Computed values

vdW-DF2 predicts that BaCa2Br6 (P-31m) has a CBM effective mass of 0.34 m0.
BLYP predicts that the (100) facet of Ru₂PtCuAl₂ (Cmmm) (8.3-Å-thick slab) has a density of states N(E) averaged over approximately EF ± 0.2 eV of 1.102 states/eV per atom.